Computed values

* NaNCO(11$\bar{2}$0) [No. 160], 5.2 Å film: r²SCAN+rVV10 conduction band minimum below the vacuum level 1.23 eV
* Ga2AlN3 [Imm2], (010) surface, 14.2 Å film: HSE06@PBE conduction band minimum below the vacuum level 3.36 eV
* HfSSe [No. 164], two-dimensional (2D) nanosheet, 2 layers: PBEsol conduction band minimum below the vacuum level 5.24 eV
* Na$_6$SbBi(11$\bar{2}$0) [No. 187], 13.4 Å film: vdW-DF-cx conduction band minimum below the vacuum level 3.53 eV
* diantimony triselenide (Sb$_2$Se$_3$) [No. 62], two-dimensional (2D) nanosheet, 4 layers: PBE+D3(BJ) conduction band minimum below the vacuum level 4.22 eV; vs observed: Sb2Se3 (Pnma): electron affinity 4.15 eV
* AgCuClBr(11$\bar{2}$0) [No. 156], 6.0 Å film: PBEsol conduction band minimum below the vacuum level 4.09 eV
* Ge5STe4 [Cm], (010) surface, 8.1 Å film: PBEsol conduction band minimum below the vacuum level 4.00 eV
* ScInO$_3$(0001) [No. 148], 4.8 Å film: PBE conduction band minimum below the vacuum level 3.27 eV
* B1 zinc monoxide(001), 4.3 Å film: PBE+D3(BJ) conduction band minimum below the vacuum level 4.40 eV; vs observed: ZnO (P63mc): electron affinity 4.3 eV (quoted as conduction band energy)
* MgGeO$_2$(001) [No. 62], 15.1 Å film: LDA conduction band minimum below the vacuum level 3.99 eV
* cubic aluminium arsenide(110), 10.1 Å film: LAK conduction band minimum below the vacuum level 4.27 eV; vs observed: AlAs (zincblende, F-43m): electron affinity 3.5 eV (298 K)
* Bi$_2$Te$_2$Se [No. 166], two-dimensional (2D) nanosheet, 1 layer: r²SCAN+D3(BJ) conduction band minimum below the vacuum level 4.38 eV
* orthorhombic plumbous fluoride(001), 11.7 Å film: AM05 conduction band minimum below the vacuum level 1.96 eV
* GaAl2AsSb2 [Imm2], (010) surface, 12.7 Å film: rSCAN conduction band minimum below the vacuum level 4.34 eV
* cesium silicofluoride (Cs$_2$SiF$_6$) [No. 225], (110) slab, 6.3 Å film: PBE conduction band minimum below the vacuum level 0.52 eV
* germanium(II) telluride (GeTe), (11$\bar{2}$0)-oriented film, about 8 Å thick, with Pb for the outermost Ge: LDA conduction band minimum below the vacuum level 4.04 eV